Simulation summary

NbRbOBr4 (space group C2)
functional: the Bethe-Salpeter equation (on r2SCAN's bands)
first bright exciton's total oscillator strength: 0.48 per nm³
singlet–triplet energy gap ΔEST: 467.0 meV
polarization-maximized oscillator strength of the lowest bright excitonic transition: 1.4 per nm³
BSE-calculated electron–hole binding energy of the lowest-lying spin-singlet exciton: 1.153 eV
energy separation from S1 to the first bright excitonic state: 40 meV

sodium tin chloride (NaSnCl3) (space group Pnma)
functional: DFT-r2SCAN
ε∞: 3.60

Al3Sc3Ba4O12Te (space group P-43n)
functional: a learned potential, on a structure that the potential relaxed and DFT didn't
MLIP-relaxed volume (no DFT relaxation): 21.49 Å³/atom
E_f (MLIP energy and geometry, not DFT-relaxed): -3.353 eV per atom
MLIP energy above competing phases (MLIP-relaxed structure, no DFT relaxation): 116 meV atom⁻¹

RbKSn4 intermetallic (space group F-43m), compare: mixture
functional: RPBE against the same mixture
RPBE energy relative to the mixture of competing phases: 91 meV atom⁻¹

SeBr4 (space group I4/mmm)
functional: DFT-HSE06
calculated band gap: 0.00 eV

technetium aluminum silicide (TcAlSi) (space group P4/nmm)
functional: r2SCAN+rVV10
electron DOS mass: 1.65 m_0
minimum directional electron effective mass: 0.44 m_0
largest principal value of the conduction-band effective mass tensor: 0.79 m_0
splitting between the lowest and next conduction bands at the conduction band minimum: 1.85 eV
hole DOS mass: 1.39 m_0
smallest principal effective mass of holes: 0.38 m_0

Al4Si7P5 (space group P-4m2)
functional: DFT-r2SCAN
net magnetization: 0.00 μ_B/atom

rubidium barium tungsten oxide (Rb4BaW3O12) (space group P63)
functional: DFT-r2SCAN
volume per atom: 21.9 Å³/atom